| crystal | system | functional | remark | result |
|---|---|---|---|---|
| the gas-phase reaction Rh(acac)3 + H2O → Rh(OH)(acac)2 + Hacac | acac: acetylacetonato | ωB97M(2)//PBE0-D3(BJ) | not checked against measurements | reaction enthalpy at 298 K 175.1 kJ/mol |
| WHCl⁻(g) → WH⁻(g) + Cl(g) | - | ωB97M-V//ωB97X-D3(BJ) | not checked against measurements | dissociation energy at 0 K 4.81 eV |
| phosphosilicate glass with one P to eight Si (modelled as Si32P4O74) | reaction P-O + H2O → P-OH + H-O of one molecule with one P-O bond, at one 1.56 Å bond picked for a low transition state, with the attacked P bonded to 4 O, and the leaving O to 1 P and 1 Si at an angle of 153° to the bond, in the product | r2SCAN+rVV10 | the glass is a bond-switching model | distance from the attacked P to the leaving O 2.98 Å; distance from the attacked P to the molecule's O 1.56 Å; distance from the molecule's O to the transferred H 3.80 Å; distance from the leaving O to the transferred H 0.99 Å |
| the gas-phase dissociative electron attachment e⁻ + InMe(PH3) → InMe⁻ + PH3 | - | PBE0-D3(BJ)//ωB97X-D3(BJ) | not checked against measurements | thermochemical threshold energy at 0 K -0.05 eV |